{"formula": "Ni2GeSi", "sg": "Pmc21", "xc": "DFT-PBE", "longest distance from Si to its first shell of neighbours [Å]": 2.777}
{"formula": "open-framework silicon (Si24)", "sg": "Cmcm", "case": "2 GPa", "xc": "DFT-PBE", "longest distance from Si to its first shell of neighbours [Å]": 2.377, "change in volume [%]": -2.441}
{"formula": "Ti2SiGe", "sg": "P2/m", "case": "under uniaxial strain of -1.2% in the [100] direction", "xc": "DFT-PBE", "longest distance from Si to its first shell of neighbours [Å]": 2.908, "mean transverse strain [%]": 0.299}
{"formula": "orthorhombic silicon diselenide", "sg": "Ibam", "case": "+1.5% biaxial strain parallel to (001)", "xc": "r²SCAN+D3(BJ)", "longest distance from Si to its first shell of neighbours [Å]": 2.281, "strain normal to the (001) plane [%]": -0.058}